First-principles data

post-abstraction complex for WCl5 + SiH3 → WCl4 + SiH3Cl (gas phase), triplet
functional: PW6B95-D3(BJ)//ωB97X-D3(BJ)
remark: not checked against measurements; strong spin-orbit coupling is left out
relative enthalpy at 298 K (vs. separated reactants): -219.8 kJ/mol

gaseous AlOBr, name: bromooxoaluminium
functional: ωB97M-V//ωB97X-D3(BJ)
O 2p character of the orbital vacated on vertical ionization: 87 %
Al 3p character of the orbital vacated on vertical ionization: 9 %
root-mean-square (RMS) radius of the orbital from which the electron is removed in vertical ionization: 1.1 Å

gas-phase insertion reaction of SiH2 with HfI4 giving Hf(SiH2I)I3
functional: ωB97X-D3(BJ)
remark: the bond is only partly broken in the product
product Hf-I distance for the bond that was broken: 2.91 Å
residual Hf···I Mayer bond order in the product after cleavage of that bond: 0.55
newly formed Hf–Si bond distance in the product: 2.65 Å
Mayer bond order of the new Hf-Si bond in the product: 0.84
newly formed Si–I bond distance in the product: 2.53 Å
Mayer bond order of the new Si-I bond in the product: 0.88

clean RuAl(110) surface, S atom (bonded to O and Cl, and to Al of the surface) of intact adsorbed SOCl2, coverage 1.00 per nm²
functional: r²SCAN on r²SCAN+rVV10 geometries
remark: partly dissociated, with a bond stretched by over 18%; at best metastable, as a reacted form is lower
Bader effective charge of sulfur in the ground state: 0.79 e
Q_Bader of S (final state, incl. core-hole charge): 0.51 e
number of electrons gained by the adsorbate on core-hole formation from Bader analysis, which overestimates the charge transfer: 0.98

scission of CH3F* into CH3* and F* on the (100) face of the δ phase of Ni2Si terminated by Ni (axes b < a < c)
functional: rev-vdW-DF2
remark: not checked against measurements
energy change of the surface reaction, each species adsorbed on its own: -1.28 eV

amorphous Al2O3 with 7.2 OH per 100 Å² of surface, reaction O-[C3H9Si]* + AlMe3 → O-AlMe2* + [C3H9Si]Me (AlMe3 = trimethylaluminium) at a full inhibitor layer of (dimethylamino)trimethylsilane (bound by SiMe3(NMe2) + H* → SiC3H9* + C2H7N; 2.7 per nm²), 1.11 nm² cell, gas at 10 Pa
functional: transition-state theory on r²SCAN+rVV10
remark: not checked against measurements; one patch of a glass that a learned potential made; the slab has a lower form; with estimated vibrations
log10 of the prefactor of the reaction from the adsorbed state in s⁻¹ at 250 °C: 13.1
log10 of the forward rate constant from the adsorbed state (s⁻¹) at 250 °C: -1.0

isolated Pt adatom on clean β-Si3N4(0001)
functional: HSE06//r²SCAN+rVV10
remark: the same calculation in r2SCAN+rVV10 missed its lab check on barriers; the surface is metastable, as it has a lower form
Ed (hopping, easiest direction): 2.031 eV

amorphous InGaZnO4 of low density (4.75 g/cm³), O atom (bonded to 2 In and 2 Zn; 2.83 Å from the defect) at an O vacancy holding one H (charge -1; as H on metal; the missing O was bonded to 1 In and 3 Zn; nearest metals Zn at 1.7 Å, In at 2.0 Å, Zn at 2.3 Å, Zn at 3.1 Å and Zn at 3.2 Å)
functional: DFT (r2SCAN)
remark: not checked against measurements; a learned potential made the glass; it may ionize in a larger cell; metals trap two of the electrons, and in HSE06 such forms are almost never as stable as charge +1; without the cell's charged background, about 0.2 eV higher per unit of positive charge; with the core hole its sign may differ
O 1s XPS binding energy shift (initial-state approximation) referenced to the mean of all O sites in the defect-free film: 0.26 eV
initial-state O 1s core-level binding energy shift relative to the same atom in the defect-free structure: 0.42 eV

lone Ru adatom on stepped Ni(111) at the B step (triangular microfacet)
functional: RPBE
remark: the same calculation in r2SCAN+rVV10 missed its lab check on metal adatoms; the adatom is metastable, as it's lower once it enters or rearranges the surface
Ead at the lower side of the step edge (isolated-atom reference, negative = stable): -4.794 eV

Ti substituting for Si at the coincidence interface of C54 TiSi2(001) with bcc Ta(110), one antisite atom per 1.18 nm², matched at 6:15 surface cells, rotated by 10.7°, Ta strained by 1.6% and 0.2%, with a the shortest axis and c the longest
functional: DFT (PBEsol)
remark: the same calculation in r2SCAN missed its lab check; an idealized interface, with no sites tried inside the Ta; the conductor would break within itself first
Rice–Wang ΔW_sep per antisite atom, antisite on the Ta fracture surface, negative means embrittling: 3.19 eV

reaction Ir(CH2CHCH2)(CO)3* + H* → Ir(CO)3* + CH3CHCH2* on the Ir(111) surface
functional: optB88-vdW//rev-vdW-DF2
remark: this method puts whole depositions too far uphill; a bond is so stretched that an adsorbate may be little more than its pieces; a ligand is bound by another atom than usual
energy change of the surface reaction, each species adsorbed on its own: -0.21 eV

α-cristobalite SiO2(101) with 2.4 OSiMe3 and 2.4 OH per nm², recoil ejection of H from the surface, kick along the outward normal to the H atom, which has 1 H-C bond to the surface and is outermost, 1.63 nm² cell at 0 K
functional: DFT (r2SCAN)
d(H–C) for the bond to the surface before the kick: 1.10 Å
q(H) of the kicked atom (Bader partitioning, before recoil): 0.01 e
pre-recoil average Bader net charge of the carbon atoms bonded to it: -0.78 e